Computed values

r2SCAN+rVV10 run on Fr₃Hg₂Cl₂F₅ [I4/mmm, no. 139] finished: average Bader volume per Fr atom = 36.8 Å^3, average Bader volume per Hg atom = 18.1 Å^3, average Bader volume per Cl atom = 32.2 Å^3, average Bader volume per F atom = 14.7 Å^3
r2SCAN meta-GGA run on Pd₆Al₂P [P6̄2m, no. 189] finished: average Bader volume per Pd atom = 17.4 Å^3, average Bader volume per Al atom = 6.5 Å^3, average Bader volume per P atom = 12.0 Å^3
r2SCAN meta-GGA run on TiMn₃ [C2/m, no. 12] finished: average Bader volume per Ti atom = 11.8 Å^3, average Bader volume per Mn atom = 15.1 Å^3
r2SCAN meta-GGA run on CuAsTe [C2/m, no. 12] finished: average Bader volume per Cu atom = 14.1 Å^3, average Bader volume per As atom = 26.5 Å^3, average Bader volume per Te atom = 32.5 Å^3
r2SCAN meta-GGA run on SmPdCd [P6̄2m, no. 189] finished: average Bader volume per Sm atom = 19.6 Å^3, average Bader volume per Pd atom = 24.6 Å^3, average Bader volume per Cd atom = 22.6 Å^3
r2SCAN+rVV10 run on Rb₃Pr₂PmS₆ [C2/m, no. 12] finished: average Bader volume per Rb atom = 27.9 Å^3, average Bader volume per Pr atom = 20.1 Å^3, average Bader volume per Pm atom = 18.8 Å^3, average Bader volume per S atom = 34.7 Å^3
r2SCAN meta-GGA run on Nb₇S₈ [P3m1, no. 156] finished: average Bader volume per Nb atom = 13.6 Å^3, average Bader volume per S atom = 19.8 Å^3
r2SCAN+rVV10 run on (NH₄)₂BeF₄ [Pnma, no. 62] finished: average Bader volume per N atom = 15.0 Å^3, average Bader volume per H atom = 2.4 Å^3, average Bader volume per Be atom = 1.3 Å^3, average Bader volume per F atom = 15.7 Å^3